Crystal; Symmetry; Method; Result
intermetallic Hf2TiIn4; P4/mbm; r2SCAN; formation enthalpy -0.12 eV/atom
cesium rubidium sulfide CsRbS; P4/nmm; r2SCAN+rVV10; formation enthalpy -1.24 eV/atom
Cs2TiGe3O9; P-6c2; r2SCAN+rVV10; "crystal density 4.93 g/cm^3; formation energy with respect to competing phases 71 meV atom⁻¹; cohesive energy per atom 5.16 eV/atom"
intermetallic CsBa2Au2Cd; P4/mmm; PBE; formation enthalpy -0.46 eV/atom